Computed values

rev-vdW-DF2 on r²SCAN+rVV10 geometries gives a-Ga<sub>2</sub>O<sub>3</sub> (over 5 cells of 105 atoms) (remark: a learned potential made the glass) a theoretical median zone-centre band gap, inclusive of band-tail states of 1.90 eV. PBE0-D3(BJ) on r²SCAN+rVV10 geometries gives the Si<sub>28</sub>B<sub>6</sub>P<sub>4</sub>O<sub>75</sub> model of BPSG with three B and two P for every 14 Si (over 5 cells of 113 atoms) (remark: the glass is a bond-switching model) a theoretical median zone-centre band gap, inclusive of band-tail states of 7.77 eV. PBE0-D3(BJ) on r²SCAN+rVV10 geometries predicts that an amorphous Si<sub>28</sub>B<sub>24</sub>N<sub>54</sub>C<sub>8</sub>H<sub>10</sub> cell representing SiBCN with 8 at.% H (over 5 cells of 124 atoms) (remark: the glass is a bond-switching model; the gap may be that of defects) has a theoretical median zone-centre band gap, inclusive of band-tail states of 4.09 eV. PBE0-D3(BJ) on r²SCAN+rVV10 geometries predicts that a-HfAl<sub>2</sub>O<sub>5</sub> (over 5 cells of 112 atoms) (remark: a learned potential made the glass) has a theoretical median zone-centre band gap, inclusive of band-tail states of 6.43 eV.